At the PET-OMat-S (machine-learned potential) level, ordered Ta0.5Nb0.5O2 (Pmmm, No. 47) (uniaxial strain ε = +1% along [010]) shows a cell volume per atom of 12 Å3/atom.

According to MACE-MPA-0 (machine-learned potential), manganese disulphide (Pa-3, No. 205) (uniaxial strain ε = -0.75% along [111]) has a cell volume per atom of 14 Å3/atom.